Simulation summary

We ran one-shot HSE06 on r²SCAN+rVV10 orbitals and geometries on a vacuum-separated HfO2 (111) slab containing 3 cation layers and constructed from the monoclinic structure (space group P21/c) (no adsorbates) (remark: this method missed its lab check; the k-mesh can miss a band edge) and found that its mean bulk-based ionization potential (IP) of the top and bottom surfaces is 8.11 eV.

We ran r²SCAN+rVV10 on a free-standing (211) film of 5 cation layers cut from antipolar orthorhombic (Pbca) ZrO2 (indexed on a 10.1 × 5.3 × 5.1 Å cell, with 4 H2O taken up on each face per 91 Å² cell) (remark: not checked against measurements; sensitive to the arrangement of H; the k-mesh can miss a band edge) and found that its energy from the valence band maximum to the vacuum level (average of both surfaces) is 6.41 eV, its mean electron affinity of the two faces is 1.99 eV and its computed bandgap energy (counting any surface states) is 4.4 eV.

We ran HSE06 on r²SCAN+rVV10 geometries on a freestanding Hf0.5Zr0.5O2 membrane with (100) faces and 6 cation layers, derived from the antipolar orthorhombic Pbca polymorph (cations ordered in alternating Hf and Zr planes, 2 H2O added to each face of the 27 Å² surface cell, Miller indices for a 10.0 × 5.2 × 5.1 Å cell) (remark: this method missed its lab check; sensitive to the arrangement of H; the k-mesh can miss a band edge) and found that its mean bulk-based ionization potential (IP) of the top and bottom surfaces is 8.14 eV.